formula	case	theory	remark	min. nonbonded d(F···Zn), F in adsorbate, Zn in surface [angstrom]	largest adsorption-induced change in F-F bond length [angstrom]
F2 adsorbed on fluorinated wurtzite ZnO(10-10), with 11.9 F per nm²	coverage 0.75 per nm², intact	r2SCAN+rVV10	the surface is metastable, as it has a lower form; at best metastable, as a reacted form is lower in r2SCAN+rVV10	2.70	0.014